Simulation summary

## dissociation step *CHCCHCH(C)O → *CHCCH + *CCHO on the (111) facet of Mo
optB88-vdW//rev-vdW-DF2 results
remark: not checked against measurements
reaction energy for separately adsorbed reactants and products: -0.71 eV

## the reaction TiCl2* + H* → TiCl* + HCl* on Al-terminated γ-TiAl(110)
RPBE//rev-vdW-DF2 results
remark: this method puts whole depositions too far uphill; may include the slab's own magnetism
reaction energy for separately adsorbed reactants and products: 2.10 eV

## the reaction Si2H6* → SiH3SiH2* + H* on Ru(0001) precovered with 1.9 acac per nm², 1.59 nm² cell, acac: acetylacetonate
r²SCAN+rVV10//rev-vdW-DF2 results
remark: not checked against measurements; an adsorbate has partly split; it may split as it lands; an adsorbed state may be short-lived
reaction energy for separately adsorbed reactants and products: -0.17 eV

## native oxide of Co metal (wurtzite CoO(0001) model, 5.7 bridging OH groups per nm²), reaction Ru(EtCp)2 → Ru(EtCp)* + EtCp* (Ru(EtCp)2 = bis(ethylcyclopentadienyl)ruthenium), A = 1.40 nm² per cell
rev-vdW-DF2//r²SCAN+rVV10 results
remark: not checked against measurements; this method nearly closes the oxide's gap
E(adsorbed products) − E(separated reactants), with the surface annealed: 0.82 eV

## OH-terminated amorphous Al2O3 (7.2 OH nm⁻²), reaction OH* + AcOH → OAc* + H2O (AcOH = acetic acid), A = 1.11 nm² per cell
ωB97M-V//r²SCAN+rVV10 results
remark: not checked against measurements; one patch of a glass that a learned potential made; other bonds change too; the slab has a lower form
reaction energy from the separated reactants to the separated products: -0.67 eV
byproduct desorption energy, E_des: 0.24 eV

## clean W(110) surface, reaction [O]* + MoCl5 → Cl* + [O]MoCl4* at a full inhibitor layer of CF3COOH (bound by CF3COOH → C2OF3* + O* + ½ H2; 3.4 per nm²), A = 1.48 nm² per cell
optB88-vdW//r²SCAN+rVV10 results
remark: not checked against measurements; other bonds change too
E(adsorbed products) − E(separated reactants): -1.70 eV
reaction energy from the separated reactants to the separated products: -0.14 eV

## reaction Ti(N(CH3)2)2(NH3)* → Ti(N(CH3)2)(NH3)* + N(CH3)2* on N/Ti-terminated TiN(100)
r²SCAN+rVV10//rev-vdW-DF2 results
remark: this method puts whole depositions too far uphill
reaction energy for separately adsorbed reactants and products: 1.44 eV

## a-SiO2 with OH:Si = 1:6 (Si36O75H6 cell), reaction Si-OH + H2 → Si-H + H2O of one molecule with one Si-OH bond, attack at Si with 4 O nearest neighbors, breaking a typical 1.62 Å bond to O, which has 1 H and 1 Si as neighbors and a bond angle of 124°
rev-vdW-DF2 on r²SCAN+rVV10 geometries results
remark: the same calculation in r2SCAN+rVV10 missed its lab check on reaction energies; the glass is a bond-switching model
reaction energy (relative to the gas-phase molecule and pristine glass, by-product in the gas phase, negative if exothermic): 1.10 eV

## bond cleavage in MoO(NH2)Cl* yielding MoO(NH2)* and Cl* on the Mo/N-terminated (001) facet of β-phase Mo2N
r²SCAN+rVV10//rev-vdW-DF2 results
remark: this method puts whole depositions too far uphill
reaction energy for separately adsorbed reactants and products: -0.19 eV

## hydrogenated amorphous SiCN with 21 atomic percent hydrogen (simulated as Si46N32C26H28), reaction Si-H + H2O → Si-OH + H2 of one molecule with one Si-H bond, one representative 1.46 Å bond, attacked Si coordinated by 1 H and 3 N, leaving H by 1 Si
r²SCAN+rVV10 results
remark: this method missed its lab check on reaction energies; the glass is a bond-switching model; this glass's gap and easiest reactions may be those of defects
reaction energy (relative to the gas-phase molecule and pristine glass, by-product in the gas phase, negative if exothermic): -0.83 eV

## the reaction Al(dmap)* → Al* + dmap* on Ni(111), dmap: 1-dimethylamino-2-propoxide
r²SCAN+rVV10//rev-vdW-DF2 results
remark: this method puts whole depositions too far uphill
reaction energy for separately adsorbed reactants and products: 0.86 eV

## a-Si2N2O, reaction Si-N + NH3 → Si-NH2 + H-N of one molecule with one Si-N bond, one bond chosen for a low-lying TS, d(Si–N) = 1.79 Å, ∠Si–N–Si = 93° and 156° from this bond, 4 N on the attacked Si, 3 Si on the leaving N
r²SCAN+rVV10 results
remark: this method missed its lab check on reaction energies; a learned potential made the glass
energy of reaction from the separated gas molecule and glass, negative when energetically favored: -0.62 eV